Calculated properties

r2SCAN gives orthorhombic Ca2Ag3Au4 (#69) a width of hyperbolic range of 0.00 eV and a mean interband ε2 from 800 to 2500 nm of 44.
r2SCAN predicts that tetragonal Hf2MoB2 (#127) has a width of hyperbolic range of 0.00 eV and a mean interband ε2 from 800 to 2500 nm of 31.